## HF/H$_3$PO$_4$ cleavage of the Si-O bond in Si(OH)F$_2$-OH in water, 3 additional explicit water molecules, 1 M preassociated etchant, associative pathway
LC-ωPBE-D3(BJ)/SMD//B3LYP-D4 results
remark: this method missed its lab check; a structure keeps a stray imaginary mode
free energy of the third transition state (Si-O bond breaking) with respect to the isolated reactants at 25 °C: 28.5 kJ/mol

## α-cristobalite SiO2(101) with 2.4 OSiMe3 and 2.4 OH per nm², O atom (in O2S; bonded to S) of reacted SO2 (turned into CH3O2S (with CH3 from the slab, on Si)), coverage 0.61 per nm²
PBEsol ΔSCF on r²SCAN+rVV10 geometries results
remark: not checked against measurements; one of several forms of this termination; other products may be lower
O 1s XPS chemical shift referenced to the O atom bonded to S in the free SO$_2$ molecule: -3.83 eV

## HfZrO4 (Pc), Al on Zr's site next to Ga on Hf's site, polar orthorhombic phase, Hf and Zr in alternate (001) planes, charge -1, spin 1/2, about C1 symmetry, nucleus: O with 2 Zr at 2.01 to 2.24 Å and 1 Hf at 2.13 Å, 2.63 Å from the atom with the most spin
PBEsol on HSE06 geometries results
remark: this charge is never the stable one
¹⁷O isotropic hyperfine coupling constant: -8.73 MHz
¹⁷O dipolar hyperfine coupling T (A∥ = a$_{iso}$ + 2T): -15.5 MHz
nuclear quadrupole coupling constant of ¹⁷O: 1.66 MHz
Voronoi spin population of the atom: 0.097 electrons

## bare NiSi(010), in the setting Pnma, whose b is the shortest axis, C atom (bonded to 3 H and N; one of 8 alike) of intact adsorbed Zr(NMe2)4, coverage 0.44 per nm²
r²SCAN ΔSCF on r²SCAN+rVV10 geometries results
remark: not checked against measurements; the thin slab distorts; the surface is metastable, as it has a lower form; partly dissociated, with a bond stretched by over 18%
initial-state part of the C 1s shift (relative to C bonded to 3 H and N in gaseous Zr(NMe2)4, a mean over 8 such atoms, after adding the adsorbate-free surface's work function): 1.32 eV

## pristine (111) facet of Ir, ordered monolayer of the carboxylic acid C13H26O2 (R-COOH → RCOO* + ½ H2, R = dodecyl), packing density 3.93 molecules/nm², 1 per supercell
rev-vdW-DF2 results
remark: this kind of calculation missed its lab check; such changes were mostly too negative
work function shift ΔΦ on coating: -1.98 eV

## F out-diffusion at Si-terminated TaSi$_2$(10$\bar{1}$2), 5 F adatoms per cell (4.9 nm⁻²), the most weakly bound one resurfacing from its preferred site at most 2.15 Å deep to its preferred surface site while the rest remain adsorbed
rev-vdW-DF2 + harmonic transition-state theory results
remark: not checked against measurements; a host atom moved far off its site
log10 of the rate coefficient in 1/s at 200 °C: 9.2
log10 of the rate coefficient in 1/s at 300 °C: 9.8
log10 of the rate coefficient in 1/s at 400 °C: 10.3

## bulk solid phase of LaCl$_3$ (P63/m), etch reaction LaCl3(s) + H2(g) → LaHCl2(g) + HCl(g)
RPBE//r²SCAN+rVV10 results
remark: only r2SCAN+rVV10 has a lab check's verdict
overall reaction energy, normalised to the number of atoms removed: 3.83 eV

## galena (lead sulfide), sodium on the lead site ($\mathrm{Na_{Pb}}$)
r²SCAN+rVV10 with HSE06 band edges results
remark: this method missed its lab check
highest stable charge state: 0.00 e
lowest stable charge state: -1 e

## hydroxylated hexagonal La2O3(0001), with 10.0 OH per nm², band of the O-H stretch of hydrogen-bonded OH bonded to Hf and two La (one mode per cell) at the reacting site before the step O-H* + O-HfCl3* → (O)2HfCl2* + HCl (earlier: HfCl4 binds at O-H and loses Cl as HCl), 1.2 nm² cell
PBEsol results
remark: such values missed their lab check in r2SCAN+rVV10; one of several forms of this termination
vibrational frequency in the harmonic approximation: 3056 cm⁻¹

## single layer of SnS-type PbGeSSe with Ge and S in the upper sublayer and Pb and Se in the lower sublayer, uniform P reversal with clamped lattice, s the all-atom path length
r²SCAN+rVV10 results
remark: not checked against measurements
ferroelectric displacement of the metal ions along armchair at s = 0.17 Å: 0.42 Å
ferroelectric displacement of the metal ions along armchair at s = 0.32 Å: 0.32 Å
ferroelectric displacement of the metal ions along armchair at s = 0.48 Å: 0.21 Å
ferroelectric displacement of the metal ions along armchair at s = 0.62 Å: 0.12 Å
ferroelectric displacement of the metal ions along armchair at s = 0.77 Å: -0.01 Å
ferroelectric displacement of the metal ions along armchair at s = 0.98 Å: -0.17 Å

## YAG (YAG), rhenium on the yttrium site ($\mathrm{Re_{Y}}$)
r2SCAN results
remark: the spin is unsure
Re site-projected magnetic moment inside the PAW augmentation sphere, defect charge +2: 1.69 Bohr magnetons
Re site-projected magnetic moment inside the PAW augmentation sphere, defect charge -1: 2.61 Bohr magnetons
Re site-projected magnetic moment inside the PAW augmentation sphere, defect charge -2: 1.81 Bohr magnetons

## conversion of [TaO(OH)$_4$(H$_2$O)]⁻ by C$_6$H$_6$O$_3$ into [TaO(C$_6$H$_5$O$_3$)(OH)$_3$]⁻ plus 2 H$_2$O in aqueous solution, ligand, in any protonation state: maltolate
ωB97M-V/SMD//B3LYP-D4 with 12 explicit outer waters results
remark: not checked against measurements, and ωB97M-V/SMD's mean absolute error on binding constants is 2.5 log units
base-10 logarithm of the equilibrium constant at 25 °C: 7.9
Δ$_r$G⦵(25 °C): -45.0 kJ/mol

## CH$_3$CH$_2$I(ad) → C$_2$H$_5$(ad) + I(ad) on Cp/Ru(0001) (Cp precoverage 1.9 × 10¹⁴ cm⁻²), simulation cell of 1.59 nm² in the surface plane
harmonic transition-state theory on r²SCAN+rVV10//rev-vdW-DF2 results
remark: the same calculation in rev-vdW-DF2 missed its lab check on clean surfaces' barriers; any barrier to entering the layer is left out; further bonds break past the saddle
log10 of the reactive sticking coefficient at 300 °C, neglecting site blocking by the layer: 0.0

## zinc-blende ZnS, manganese on the zinc site ($\mathrm{Mn_{Zn}}$), under the most favourable growth conditions for the dopant, Δμ_Mn = -2.27 eV and Δμ_Zn = -1.85 eV relative to the elemental phases
r²SCAN with HSE06 band edges results
remark: not checked against measurements
formation energy at the VBM for charge state 0: 0.14 eV
formation energy at the VBM for charge state -1: 4.20 eV
defect formation energy with E$_F$ halfway between the VBM and CBM: 0.14 eV

## hexagonal tantalum nitride (TaN) (P$\bar{6}$m2), osmium on the nitrogen site ($\mathrm{Os_{N}}$)
r2SCAN results
Bader charge on Os: -1.22 e
local magnetic moment on Os: 0 Bohr magnetons
relaxation volume: 18.8 Å^3
closest Os-Ta contact: 2.32 Å
closest Os-N contact: 2.67 Å

## WSi2 (I4/mmm), Zr migration by the vacancy mechanism, on W's site, paired with a vacancy of W
r2SCAN results
Bader charge on Zr at the saddle point: 1.17 e
transition-state zirconium magnetic moment: 0 Bohr magnetons
relaxation volume at the saddle point: 14.3 Å^3
nearest zirconium-silicon distance at the transition state: 2.60 Å
nearest zirconium-tungsten distance at the transition state: 3.17 Å

## cubic aluminum (Al) (Fm$\bar{3}$m), cleavage along a (111) plane doped with Ti at Al sites, 3.63 Ti atoms/nm² (1 per 4 primitive in-plane cells), charge-neutral supercell, cleavage plane between atomic layers 2.30 Å apart, Ti in the crystal prior to cleavage
r2SCAN results
remark: estimated from the stress that remains
sheet-normal dilatation: 0.09 Å

## clean InAs(001) with the β2(2×4) reconstruction, reaction CBr4(g) → CBr3* + Br* (dissociative adsorption; CBr3 goes to the As atom and Br to the In atom) at a threefold atom at the trench's edge and the dimer atom that it bears (bare In and bare As), 2.96 nm² slab cell
HSE06-D3(BJ)//r²SCAN+rVV10 results
remark: not checked against measurements
pre-reaction adsorption energy, negative when bound: -1.02 eV
energy of reaction, from isolated reactants to product: -2.82 eV

## Be-substituted 3C-SiC (F-43m) at a doping level of 3.0×10²¹ atoms/cm³ (6.25% of Si lattice positions), non-SOC calculation, ordered array of charge-neutral dopants, undoped r2SCAN cell parameters, dopant point group -43m
TASK on r²SCAN geometries results
remark: the same calculation in HSE06 missed its lab check; another form is close in energy, and other methods may prefer it; the band is ill-defined at some k-points; the mass is rough, as the band is strongly mixed
hole conductivity effective mass: 0.789 m_e
bare free-carrier plasmon energy: 3.25 eV

## C_i near the nitrided SiO$_2$/4H-SiC(11$\bar{2}$0) interface, 0.1 Å inside amorphous SiO$_2$ from interface 2, 1×H + 1×N + 1×Si bonding in charge state +2, 1×O + 2×Si in charge state -2
TASK results
remark: one site in one model; shallow levels aren't counted; the defect moves or rebonds away from this site
stable charge state q for all Fermi levels in the 4H-SiC gap: 0.00 e

## Ti(0001) with 3.4 I per nm² on its terrace, etch step *TiI2 + *I → TiI3(g) (the Ti is an adatom, and takes I from the terrace), 1.19 nm² cell
rev-vdW-DF2//r²SCAN+rVV10 results
remark: not checked against measurements; its electronic state is in doubt; r2SCAN+rVV10's magnetism here may be an artefact; the open-shell product is less sure
ΔE$_r$ for forming the separated products: 5.91 eV
energy cost of releasing the gaseous product from its lowest adsorbed form found: 5.95 eV

## tetragonal Al$_2$SbAs (P$\bar{4}$m2), iridium on the aluminum site ($\mathrm{Ir_{Al}}$), chemically ordered alloy
DD-RSH-CAM results
highest stable charge state: 1 e
lowest stable charge state: -1 e

## bixbyite indium oxide, iron on the indium site ($\mathrm{Fe_{In}}$), S$_6$ In site, charge state +1, 4 unpaired electrons, phonon scattering by free carriers neglected, 1e20 cm⁻³ defects, 300 K, relaxation-time approximation
r²SCAN + T-matrix and Boltzmann transport results
remark: this method missed its lab check on dopants that give free carriers; the defect's scattering is probably a little low; leaves out scattering by the defect's spin or reorientation; the change in the bonds probably reaches beyond the atoms calculated
frequency below which phonons contribute 50% of κ$_L$: 1.4 THz
phonon mean-free-path threshold below which 50% of heat conduction occurs: 130 nm

## Al2Sc (Fd-3m), interstitial N next to a vacancy of Sc, in a hole beside the vacant site
r2SCAN results
remark: not checked against measurements
formation energy relative to that of another arrangement of the same pair: -0.29 eV
formation energy relative to the most stable N site in the extreme Al-rich limit, where a native defect has zero formation energy: 0.87 eV
formation energy relative to the most stable N site in the extreme Sc-rich limit, where a native defect has zero formation energy: 2.99 eV
defect formation energy relative to the lowest-energy N site, with chemical potentials halfway between their extremes: 1.93 eV